Within LDA on r²SCAN+rVV10 geometries, a free-standing (101) film of 6 cation layers cut from tetragonal (P42/nmc) HfO2 (indexed on a 3.6 × 3.6 × 5.2 Å cell, bare, doped with 1 Ta for Hf and 1 N for O per 45 Å² cell, dopants in the second cation layer) (remark: the same calculation in r2SCAN+rVV10 missed its lab check; includes the doped film's leaving its phase; the doped film is only metastable with the dopants in the middle) is found to have a segregation energy from the film's middle (negative if favorable) of -0.746 eV per Ta.
Within B2GP-PLYP-D3(BJ)//ωB97X-D3(BJ), OH⁻ formation from RhCl(OH) by gas-phase DEA with loss of neutral RhCl (remark: not checked against measurements) is found to have a thermochemical threshold energy at 0 K of 1.21 eV.
Within transition-state theory on PBEsol with r²SCAN+rVV10's prefactor, a lone Mo ad-atom on Rh(100) (remark: the same calculation in r2SCAN+rVV10 missed its lab check on barriers) is found to have a rate per path of hopping in the easiest direction (25 °C) of 9.5e-10 s⁻¹, a rate per path of hopping in the easiest direction (100 °C) of 2.1e-05 s⁻¹, a rate per path of hopping in the easiest direction (250 °C) of 1.8 s⁻¹ and a rate per path of hopping in the easiest direction (400 °C) of 990 s⁻¹.
The reaction O-H* + Ru(EtCp)2 → O-Ru(EtCp)* + EtCpH (Ru(EtCp)2 = bis(ethylcyclopentadienyl)ruthenium) at a full inhibitor layer of CF3COOH (bound by CF3COOH + OH* → C2O2F3* + H2O; 3.4 per nm²), less one molecule per cell, on amorphous SiO2 with 4.1 OH per nm² (1.45 nm² cell) was studied in optB88-vdW//r²SCAN+rVV10 (remark: not checked against measurements; one patch of a glass that a learned potential made; the separated products may be too high; the slab has a lower form), where its reaction energy (from the separated reactants to the separated products) equals 1.69 eV.
HI adsorbed on the mixed aluminum/nickel-terminated (110) face of NiAl already covered with 4.3 iodine atoms per square nanometer (slab area 0.94 × 10⁻¹⁴ cm² per cell) was studied in RPBE//rev-vdW-DF2 (remark: the same calculation in rev-vdW-DF2 missed its lab check on clean surfaces), where its adsorption energy (negative if bound) equals 0.17 eV.
Within HSE06 on r²SCAN geometries, an O atom (bonded to 1 In and 2 Ga at 1.79 to 2.12 Å) in amorphous In-Ga-Zn-O (In:Ga:Zn = 1:3:2) (quenched structure 2, no defects) (remark: such values missed their lab check; a learned potential made the glass) is found to have a quadrupole coupling C_Q of ¹⁷O of 5.28 MHz.
Within HSE06 + Boltzmann transport with a constant relaxation time, Ti5Si3 (P63/mcm) (r2SCAN structure) (remark: the same calculation in r2SCAN missed its lab check on Hall coefficients for a constant mean free path) is found to have an ordinary weak-field Hall coefficient at 295 K (negative if electron-like) (field along a) of 1.65 ×10⁻¹⁰ m³/C, an ordinary weak-field Hall coefficient at 295 K (negative if electron-like) (field along c) of 9.38 ×10⁻¹⁰ m³/C and an ordinary weak-field Hall coefficient at 295 K (negative if electron-like) (averaged over directions) of 4.23 ×10⁻¹⁰ m³/C.
gaseous Ru(C4H6)(CO)2 (name: (butadiene)dicarbonylruthenium) was studied in binary-encounter-Bethe (BEB) theory on Hartree-Fock orbitals with an ωB97M-V threshold (remark: not checked against measurements; Hartree-Fock's electronic state may differ from DFT's), where its total electron-impact ionization cross section at 10 eV equals 0.378 Å², its total electron-impact ionization cross section at 12 eV equals 1.25 Å², its total electron-impact ionization cross section at 15 eV equals 2.96 Å², its total electron-impact ionization cross section at 20 eV equals 6.50 Å², its total electron-impact ionization cross section at 30 eV equals 12.6 Å² and its total electron-impact ionization cross section at 50 eV equals 18.0 Å².
Within ωB97M-V//ωB97X-D3(BJ), the gas-phase dissociative ionization e⁻ + SiMe2F(NHSiMe3) → SiMeF(NHSiMe3)⁺ + CH3 + 2 e⁻ (remark: not checked against measurements) is found to have a thermochemical threshold energy at 0 K of 10.02 eV.
Within HSE06 ΔSCF on r²SCAN+rVV10 geometries, a C atom (bonded to H and 2 C; one of 5 alike) of intact adsorbed aniline on bare GaN(10-10) (coverage 1.01 per nm²) (remark: not checked against measurements) is found to have a core-level C 1s binding-energy shift (relative to C bonded to H and 2 C in gaseous aniline, 1.39 and 1.40 Å from its heavy neighbours) of 0.39 eV.
CoAl thermal ALD with alternating Co(CO)3(NO) and Al(C2H5)3 pulses, Co(CO)3(NO) first, on CoAl(110) with mixed Al–Co termination (doses: 10 Pa for 2 s then 100 Pa for 10 s, with 5 s purges) was studied in a mean-field microkinetic model on r²SCAN+rVV10//rev-vdW-DF2 (worse than guessing on published processes) (remark: this model missed its lab check; growth from the precursor alone may be false; the model has no sink for the precursor's carbon, so any that stays limits growth; saturation is unsure, as dense layers rebuild the surface; the slab's lower magnetic state isn't used; no growth of CoAl, with solid Al2O3 favoured; that may be false, as this functional puts deposition too far uphill; the co-reactant alone keeps depositing its own metal; not yet steady), where its net Al growth per cycle (400 °C) equals 0.028 atoms/nm² and its net Co growth per cycle (400 °C) equals 0.069 atoms/nm².
The reaction HfCp2Cl2 → C10H9Cl2Hf* + H* (by C-H scission; HfCp2Cl2 = dichlorobis(cyclopentadienyl)hafnium) at a full inhibitor layer of acetic acid (bound by AcOH → C2H3O2* + ½ H2; 7.6 per nm²), less one molecule per cell, on bare Ru(0001) (1.57 nm² cell) was studied in r²SCAN+rVV10, where its reacting C-H distance at the transition state equals 1.69 Å, its reacting H-Ru distance at the transition state equals 1.63 Å and its reacting C-Ru distance at the transition state equals 2.12 Å.
the aqueous cleavage of the Ta-N bond of TaO(OH)2-NHTaO(OH)2 (a cluster model of the oxidised surface of a nitride of Ta) by HCl (3 further explicit waters, etchant at 1 mol/L, its parts already together) was studied in ωB97M-V/C-PCM//B3LYP-D4 (remark: this method missed its lab check; includes the metal's uptake of water; the metal may hold too few waters; forms with a further bridge, which can be much lower, were left out), where its Gibbs energy of the reactant complex relative to the separated reactants (25 °C) equals -149.5 kJ/mol and its Gibbs energy of the product complex relative to the separated reactants (25 °C) equals -227.5 kJ/mol.
perovskite SrTiO3 with 4 Sr replaced by Ca in a supercell of 8 formula units (one quasi-random cell, (001) film at -3% biaxial strain, space group P42mc, pseudocubic axes a ≤ b) was studied in DFT (LDA) (remark: the same calculation in r2SCAN+rVV10 missed its lab check; the perovskite cell's tilts and polarity may come from its cation order; for one orientation of the dopants; the cell is polar, so this may be a frozen ferroelectric's response; r2SCAN+rVV10 missed a lab check of how strain shifts anatase's soft mode; omits the quantum motion that keeps real SrTiO3 non-polar), where its soft-mode frequency along a equals 92 cm-1, its soft-mode frequency along b equals 92 cm-1, its soft-mode frequency along c equals 60 cm-1, its soft-mode share of the ionic permittivity along a equals 0.19, its soft-mode share of the ionic permittivity along b equals 0.19 and its soft-mode share of the ionic permittivity along c equals 0.51.
Within DFT-r2SCAN, a vacancy of Ga in zinc-blende GaAs (F-43m) (in its lowest form at each charge) is found to have a transition level above valence band (-1/-2) of 0.35 eV, a pressure coefficient of the transition level's height above the valence band (-1/-2) of -1 meV/GPa and a pressure coefficient of the transition level's depth below the conduction band (-1/-2) of 112 meV/GPa.
a Ge dangling bond with two Ge and one Si back-bond near the SiO2/Si0.25Ge0.75(001) interface, the Si0.25Ge0.75 relaxed (0.5 Å into the Si0.25Ge0.75 from interface 2, total charge +1, reaction: Ge-H + H in a bond of the channel → bare Ge + H2) was studied in DFT-r2SCAN (remark: one path at one site in one model; the reactants have a lower arrangement; only H's modes are counted; the same calculation in HSE06 missed its lab check), where its zero-point correction to the forward barrier (with hydrogen) equals -0.062 eV, its zero-point correction to the forward barrier (with deuterium) equals -0.044 eV, its zero-point correction to the reverse barrier (with hydrogen) equals -0.004 eV, its zero-point correction to the reverse barrier (with deuterium) equals -0.003 eV, its zero-point correction to the reaction energy (with hydrogen) equals -0.058 eV and its zero-point correction to the reaction energy (with deuterium) equals -0.041 eV.